indium zinc oxide (amorphous, 5 In per 1 Zn), In atom (bonded to 6 O; 2.58 Å from the defect) at interstitial H (charge -1; as a hydroxyl; nearest metals Zn at 2.4 Å, In at 2.6 Å, In at 2.9 Å, In at 3.0 Å and In at 3.0 Å); LAK on r2SCAN geometries (remark: such values missed their lab check, which had only other elements; a learned potential made the glass; the structure isn't a minimum in HSE06; it may ionize in a larger cell; metals trap two of the electrons, and in HSE06 such forms are almost never as stable as charge +1; includes a lasting rearrangement of the glass); ¹¹⁵In C_Q: 191 MHz
the reaction SiH2Br* → SiH2* + Br* on Si-terminated Mo5Si3(110); rev-vdW-DF2 (remark: this method missed its lab check); reaction barrier measured from the adsorbed reactant: 0.73 eV